{"formula": "calcium gallium aluminum oxide Ca2GaAlO5", "sg": "Ima2", "xc": "DFT (r2SCAN)", "electrons per atom (filled shells, O 2p)": 5.2, "band centre from the valence band top (filled shells, O 2p) [eV]": -2.50}
{"formula": "manganese iron oxide MnFeO4", "sg": "P2/c", "xc": "r2SCAN+U", "bulk modulus [GPa]": 204}